Calculated properties

We ran r²SCAN on bcc W Σ5 (310)[001] symmetrical tilt grain boundary with O impurity (1 solute atom per 0.79 nm²) (remark: only its sign was checked against measurements) and found that its change in Griffith work of interfacial separation per solute atom (Rice-Wang, negative if embrittling), solute at the energetically preferred site on either fracture surface is -2.81 eV and its change in work of separation per unit area (solute at its most stable site on either fracture surface) is -0.57 J/m².
We ran RPBE on Mg at the Σ11 (332)[1-10] symmetric tilt grain boundary in fcc Cu (one solute atom per 1.20 nm²) (remark: only its sign in r2SCAN was checked against measurements) and found that its change in ideal work of separation per segregant atom, Rice-Wang thermodynamic model, segregant remaining at its as-fractured site (negative if embrittling) is -0.02 eV.
When P_Co at the Si-terminated CoSi2(111)/Ru(0001) coincidence interface (areal solute density 1/0.86 nm⁻², commensurate 7:13 surface cells, θ = 5.2°, ε(Ru) = 2%, 2%) is calculated with GGA-PBEsol (remark: the same calculation in r2SCAN missed its lab check; an idealized interface, with no sites tried inside the Ru; the conductor would break within itself first), the Rice-Wang strengthening energy per solute atom (positive = strengthening, negative = embrittling), solute remaining on the Ru surface is -1.49 eV.
When W at the coincidence interface of Ir(111) with N-terminated WC-type TaN(0001) (one solute atom per 1.02 nm², matched at 16:13 surface cells, rotated by 13.9°, TaN strained by 2.7% and 2.7%) is calculated with r²SCAN (remark: this method missed its lab check; an idealized interface, with no sites tried inside the TaN; the fracture surfaces are metastable), the Rice-Wang change in work of separation per solute atom, solute on the TaN fracture surface (negative if embrittling) is 1.41 eV and the W_sep(segregated) − W_sep(clean) per unit area, solute on the TaN fracture surface is 0.22 J/m².
We ran r²SCAN on Ta substituting for Ni at the Σ9 (221)[1-10] symmetric tilt grain boundary in CsCl-type NiAl (one solute atom per 0.74 nm²) (remark: not checked against measurements; may depend strongly on the coverage; the cut leaves faces that lie above the crystal's plain ones) and found that its change in ideal work of separation per segregant atom, Rice-Wang thermodynamic model, segregant remaining at its as-fractured site (negative if embrittling) is 0.30 eV, its change in work of separation per unit area (solute left in its as-cleaved position) is 0.07 J/m² and its free-surface segregation energy ΔE_seg^FS in NiAl, relative to the solute on a substitutional bulk site, with the solute where cleavage leaves it (negative = segregation favored) is -1.14 eV.
We ran r²SCAN on Cu at the coincidence interface of Ir(111) with N-terminated wurtzite AlN(000-1) (one solute atom per 0.77 nm², matched at 4:3 surface cells, rotated by 30°, AlN strained by 1% and 1%) (remark: this method missed its lab check; an idealized interface, with no sites tried inside the AlN; the fracture surfaces are metastable; includes a transfer of charge that parted faces wouldn't have) and found that its Rice-Wang change in work of separation per solute atom, solute on the AlN fracture surface (negative if embrittling) is 0.14 eV and its W_sep(segregated) − W_sep(clean) per unit area, solute on the AlN fracture surface is 0.03 J/m².
When Ag-doped Σ3 (112)[1-10] symmetric tilt grain boundary of fcc Rh (1 solute atom per 0.71 nm²) is calculated with GGA-PBEsol (remark: only its sign in r2SCAN was checked against measurements), the change in Griffith work of interfacial separation per solute atom (Rice-Wang, negative if embrittling), solute at the energetically preferred site on either fracture surface is -1.12 eV.
We ran r²SCAN on the Pd-doped (11-22)[1-100] symmetric tilt GB in hcp Ru (1 solute atom per 0.95 nm²) (remark: only its sign was checked against measurements; the host has moments that may be an artifact) and found that its change in Griffith work of interfacial separation per solute atom (Rice-Wang, negative if embrittling), solute at the energetically preferred site on either fracture surface is -1.00 eV and its change in work of separation per unit area (solute at its most stable site on either fracture surface) is -0.17 J/m².
When W occupying Sc sites at the coincidence-lattice interface of Al3Sc(111) against N-terminated TaN(0001) (WC structure) (Γ = 1/0.87 atoms/nm², 1:4 interface supercell, twisted by 0°, TaN lattice strained -1.6% and -1.6%) is calculated with RPBE (remark: the same calculation in r2SCAN missed its lab check; an idealized interface, with no sites tried inside the TaN; the conductor would break within itself first; the fracture surfaces are metastable), the Rice-Wang change in work of separation per solute atom, solute on the Al3Sc fracture surface (negative if embrittling) is -0.62 eV.
When RhAl (CsCl prototype), Σ5 (310)[001] symmetric tilt GB, Nb on Al site (1 solute atom per 0.84 nm²) is calculated with RPBE (remark: not checked against measurements), the change in ideal work of separation per segregant atom, Rice-Wang thermodynamic model, segregant remaining at its as-fractured site (negative if embrittling) is 0.40 eV.
We ran GGA-PBEsol on C substituting for Si at the coincidence interface of Si-terminated CoSi2(111) with bcc Ta(110) (areal solute density 1/1.22 nm⁻², commensurate 5:8 surface cells, θ = 24.7°, ε(Ta) = 0.5%, -1.5%) (remark: the same calculation in r2SCAN missed its lab check; an idealized interface, with no sites tried inside the Ta; the conductor would break within itself first) and found that its Rice-Wang strengthening energy per solute atom (positive = strengthening, negative = embrittling), solute remaining on the Ta surface is -0.64 eV.
When Ag substituting for Cu at the coincidence interface of Al-terminated θ-CuAl2(001) with TiN(001) (Γ = 1/0.72 atoms/nm², 1:4 interface supercell, twisted by 0°, TiN lattice strained 0.3% and 0.3%) is calculated with r²SCAN (remark: this method missed its lab check; an idealized interface, with no sites tried inside the TiN), the Rice-Wang change in work of separation per solute atom, solute on the TiN fracture surface (negative if embrittling) is 2.06 eV and the W_sep(segregated) − W_sep(clean) per unit area, solute on the TiN fracture surface is 0.46 J/m².